4H-silicon carbide, complex of a Si vacancy defect and C-site S (Vac_Si–S_C), ground-state structure at each charge state q; DFT-r2SCAN (remark: the spin is unsure; not checked against measurements); relaxation volume (charge 0) 7.8 Å³; slope of the formation energy with tensile biaxial strain in the (001) plane (charge 0) -225 meV/%; slope of the formation energy with tensile strain under uniaxial stress along [100] (charge 0) -90 meV/%
In-Ga-Zn oxide (amorphous, 5:1:6 metal atomic ratio), O atom (bonded to 1 In, 1 Ga and 2 Zn at 2.01 to 2.13 Å), pristine structure from quench run 5; DFT-r2SCAN (remark: such values missed their lab check; a learned potential made the glass); quadrupole coupling C_Q of ¹⁷O -1.84 MHz; field-gradient asymmetry η 0.37
amorphous ternary oxide containing indium and zinc in a mole ratio of 2 to 1, 96 O atoms, pristine structure from quench run 6; HSE06 on r2SCAN geometries (remark: such values missed their lab check; a learned potential made the glass); mean size of the quadrupole coupling C_Q of ¹⁷O (over all) 3.11 MHz; mean size of the quadrupole coupling C_Q of ¹⁷O (over the 20 bonded to 3 metals) 4.76 MHz; mean size of the quadrupole coupling C_Q of ¹⁷O (over the 75 bonded to 4 metals) 2.69 MHz
amorphous ternary oxide containing indium and zinc in a mole ratio of 1 to 5, O atom (bonded to 4 Zn; 3.02 Å from the defect) at an O vacancy holding one H (charge -1; as H on metal; the missing O was bonded to 4 Zn; nearest metals Zn at 1.9 Å, Zn at 1.9 Å, Zn at 2.0 Å, Zn at 2.5 Å and In at 3.0 Å); DFT-r2SCAN (remark: such values missed their lab check; a learned potential made the glass; it may ionize in a larger cell; metals trap two of the electrons, and in HSE06 such forms are almost never as stable as charge +1); quadrupole coupling C_Q of ¹⁷O -1.15 MHz; field-gradient asymmetry η 0.84
HZO (HfZrO4) (Pc, No. 7), complex of O-site N and Zr-site La (N_O–La_Zr), atomically ordered alloy, global-minimum geometry for each charge state q; DD-r2SCAN (remark: not checked against measurements); lowest principal value of the elastic dipole (positive if it expands the crystal) (charge 0) 11.6 eV; middle principal value of the elastic dipole (positive if it expands the crystal) (charge 0) 19.9 eV; highest principal value of the elastic dipole (positive if it expands the crystal) (charge 0) 21.6 eV
Hdmap adsorbed on Al/Cu-terminated θ-CuAl2(101), Hdmap: 1-dimethylamino-2-propanol; optB88-vdW//rev-vdW-DF2 (remark: the same calculation in rev-vdW-DF2 missed its lab check); adsorption energy (negative if bound) -1.52 eV; formation energy (against CH4(g), H2O(g), NH3(g) and H2(g)) 2.96 eV
hydroxylated monoclinic ZrO2(-111), with 4.5 bridging OH per nm², surface Zr atom (bonded to 6 O, and to C of the adsorbate; 1.8 Å below the adsorbate-free surface's top heavy atom) beside reacted CF2 (split into CHFO (with OH from the slab, on Zr) and F (on Zr)), coverage 0.75 per nm²; HSE06 ΔSCF on r2SCAN+rVV10 geometries (remark: its lab check passed, but had no case like this; other products may be lower; less sure for a transition metal in a compound); core-level Zr 3d5/2 binding-energy shift (relative to the substrate's own line) -0.01 eV
amorphous ternary oxide containing gallium and zinc in a mole ratio of 1 to 5, O atom (bonded to 1 Ga and 2 Zn at 1.88 to 1.95 Å), pristine structure from quench run 5; DFT-r2SCAN (remark: such values missed their lab check; a learned potential made the glass); quadrupole coupling C_Q of ¹⁷O 4.63 MHz; field-gradient asymmetry η 0.60
monoclinic HfO2 (P21/c), C on O's site next to La on Hf's site, charge +3, on the O site with 3 Hf at 2.04 to 2.14 Å, atom: Hf with 6 O at 2.07 to 2.22 Å and 1 C at 2.38 Å, 2.2 Å from the defect; r2SCAN ΔSCF (remark: such values missed their lab check, which had only other elements; the frozen core may make Hf's shifts 10 to 20% too large); core-level Hf 4f binding-energy shift (relative to the perfect crystal) 0.53 eV; initial-state part of the Hf 4f shift (relative to the perfect crystal) 0.58 eV; final-state (screening) part of the Hf 4f shift (relative to the perfect crystal) -0.05 eV
amorphous form of InGaZnO4, O atom (bonded to 1 In, 1 Ga and 1 Zn; 3.31 Å from the defect) at an O vacancy holding one H (charge -1; as H on metal; the missing O was bonded to 1 In, 1 Ga and 1 Zn; nearest metals Zn at 1.7 Å, In at 1.9 Å, Ga at 2.3 Å, Ga at 2.6 Å and Ga at 3.1 Å); LAK on r2SCAN geometries (remark: such values missed their lab check; a learned potential made the glass; it may ionize in a larger cell; metals trap two of the electrons, and in HSE06 such forms are almost never as stable as charge +1); quadrupole coupling C_Q of ¹⁷O 4.29 MHz
wurtzite gallium(III) nitride (P6_3mc, No. 186), complex of N-site S and Ga-site Ca (S_N–Ca_Ga), charge +1, spin 1/2, about Cs symmetry, nucleus: Ga with 4 N at 1.93 to 1.95 Å, 4.64 Å from the atom with the most spin, mean of 2 alike; r2SCAN on HSE06 geometries; quadrupole coupling eQVzz/h of ⁶⁹Ga -4.77 MHz; net spin on the atom (in its Voronoi cell) 0.004 electrons
single Bi atom adsorbed on Si(111) with a monolayer of F (one atop each top-layer Si atom); r2SCAN+rVV10 (remark: this method missed its lab check on metal adatoms; an idealized termination; one such structure, met by chance); adsorption energy from the free atom, once it has entered or rearranged the surface -0.558 eV
α-Al2O3 (R-3c), Ca on Al's site next to F on O's site, charge +2, spin 1, about C1 symmetry, nucleus: Al with 6 O at 1.80 to 2.04 Å, 6.44 Å from the atom with the most spin; DFT-HSE06 (remark: the isotropic part lacks core polarization); isotropic ²⁷Al hyperfine coupling a -7.75 MHz; axial ²⁷Al hyperfine coupling b (A∥ = a + 2b) -0.33 MHz
zinc telluride (ZnTe) (F-43m, No. 216), Te-site B (B_Te); r2SCAN+rVV10 with HSE06 band edges (remark: spin-orbit coupling matters here, and is left out); transition level above valence band (0/-1) 0.60 eV; transition level below conduction band (0/-1) 1.73 eV
zircon-type hafnium orthosilicate, complex of a H interstitial and Hf-site Y (H_i–Y_Hf), charge -1, spin 1/2, about C1 symmetry, nucleus: Hf with 8 O at 2.09 to 2.33 Å, 4.07 Å from the atom with the most spin; r2SCAN on HSE06 geometries (remark: this charge is never the stable one; the isotropic part lacks core polarization); isotropic ¹⁷⁷Hf hyperfine coupling a 20.2 MHz; axial ¹⁷⁷Hf hyperfine coupling b (A∥ = a + 2b) 1.49 MHz
SiO2(101) (α-cristobalite, 4.9 single silanols/nm²), reaction La-O-H* + SiCl4 → La-O-SiCl3* + HCl (next cycle's ligand exchange; following O-H* + LaCp3 → O-La(C5H5)2* + CpH and then O-La(C5H5)2* + H2O → O-La(C5H5)(OH)* + CpH and then O-La(C5H5)(OH)* + H2O → O-La(OH)2* + CpH; the grafted La is bonded to two O and two OH of the surface), in-plane supercell area of 1.63 nm²; HSE06-D3(BJ)//r2SCAN+rVV10 (remark: not checked against measurements; the starting surface has a lower form); adsorption energy before reaction (negative if bound) -1.40 eV; reaction energy (from the separated reactants to the separated products) -1.11 eV; reaction energy (from the separated reactants to the adsorbed products, before desorption) -1.39 eV; desorption energy of the gaseous product 0.28 eV
product complex of the gas-phase ligand exchange Ru(acac)2(CO)2 + BH3 → RuH(acac)(CO)2 + BH2OC(CH3)(CHC(CH3)(O)), singlet; acac: acetylacetonate; PBE0-D3(BJ)//ωB97X-D3(BJ) (ωB97X-V for some structures) (remark: not checked against measurements); enthalpy at 298 K relative to the separated reactants -195.2 kJ/mol
Ru(0001) + 1/4 ML O (hcp hollows, 2×2), band of the bend of CH bonded to two C and Ru (mixed with the C-C stretch of CH bonded to two C and Ru; the 5th highest in wavenumber of 7 such; 2 modes per cell) at the reacting site after the step RuCp2 → Ru(C5H5)* + C5H5*, in-plane cell area of 1.0 nm²; r2SCAN+rVV10 (remark: the product may have lower forms); share of the named motion in the band 52 %
amorphous In-Ga-Zn oxide (In:Ga:Zn = 4:1:1), O atom (of a hydroxyl; neighbours In at 2.21 Å (which has 6 O), In at 2.25 Å (6 O), In at 2.30 Å (6 O); H at 1.018 Å; 1.02 Å from the defect) at interstitial H (charge +1; as a hydroxyl; nearest metals In at 2.5 Å, In at 2.6 Å, In at 2.6 Å, In at 2.7 Å and Ga at 2.8 Å), 1 eV broadening, energy scale calibrated to ZnO's measured peak; r2SCAN with half a core hole (remark: such values missed their lab check; a learned potential made the glass); onset of the O K-edge absorption (where the cross-section reaches 0.25 Mb) 532.94 eV; centroid of the O K-edge absorption (over 528 to 548 eV) 539.66 eV; peak energy of the O K-edge absorption (1st of 2 peaks) 535.0 eV; peak energy of the O K-edge absorption (2nd of 2 peaks) 541.4 eV
transition state for the insertion reaction SiCl(CH3)3 + SiHCl → CH3SiHClSiCl(CH3)CH3 in the gas phase, singlet PES; ωB97X-D3(BJ); Si-C distance (breaking bond) 2.18 Å; Si-C Mayer bond order (breaking bond) 0.55; Si-Si distance (forming bond) 2.33 Å; Si-Si Mayer bond order (forming bond) 0.83; Si-C distance (forming bond) 2.14 Å; Si-C Mayer bond order (forming bond) 0.64
gaseous Pt(OH)(dmap), name: (1-dimethylamino-2-propoxo)(hydroxo)platinum; G0W0@ωB97X-D3(BJ)//ωB97X-D3(BJ) (remark: not checked against measurements); binding energy of occupied level 7 (counted from the highest, with levels of like energy grouped) 11.9 eV; binding energy of occupied level 8 (counted from the highest, with levels of like energy grouped) 12.8 eV; binding energy of occupied level 9 (counted from the highest, with levels of like energy grouped) 13.3 eV; binding energy of occupied level 10 (counted from the highest, with levels of like energy grouped) 13.8 eV; binding energy of occupied level 11 (counted from the highest, with levels of like energy grouped) 14.2 eV; binding energy of occupied level 12 (counted from the highest, with levels of like energy grouped) 14.7 eV
ferroelectric t-BaTiO3(001) (P4mm) between (001)-oriented platinum plates with no voltage across them, N = 17 cation planes, BaO-terminated, fcc Pt with the film's in-plane lattice constant, sharp-interface single-domain model, Pb on all terminal cation sites of the top interface; LDA on r2SCAN+rVV10 geometries (remark: not checked against measurements; such voltages were far off in lab checks, mostly with the wrong sign); built-in voltage (top electron barrier minus bottom, at zero displacement field) -0.15 V
zirconium orthosilicate (ZrSiO4) (I4_1/amd, No. 141), complex of a Si vacancy defect and Si-site P (Vac_Si–P_Si), charge 0, spin 1/2, about Cs symmetry, nucleus: Si with 4 O at 1.62 to 1.64 Å, 3.38 Å from the atom with the most spin; PBEsol on HSE06 geometries (remark: the isotropic part lacks core polarization); isotropic ²⁹Si hyperfine coupling a 0.42 MHz; axial ²⁹Si hyperfine coupling b (A∥ = a + 2b) -0.35 MHz
amorphous In-Ga-Zn oxide (In:Ga:Zn = 2:1:2), O atom (bonded to 2 In and 1 Zn; 2.80 Å from the defect) at an O vacancy (charge +2; the missing O was bonded to 2 In, 1 Ga and 1 Zn; nearest metals Ga at 1.6 Å, Zn at 2.1 Å, In at 2.6 Å, In at 2.8 Å and Zn at 3.4 Å); HSE06 on r2SCAN geometries (remark: such values missed their lab check; a learned potential made the glass); quadrupole coupling C_Q of ¹⁷O 6.26 MHz